Computed values

- m-ZrO₂ (1̄11) slab in vacuum (P21/c, 6 cation layers), Nd-doped at the slab center, 2 Nd on Zr sites and 1 oxygen vacancy per 44 Å², unpassivated: r2SCAN+rVV10 (remark: not checked against measurements) energy of solution of Nd from hexagonal Nd₂O₃, releasing monoclinic ZrO₂ 0.773 eV per Nd, magnitude of the doping-induced change in the vacuum-level step 0.28 eV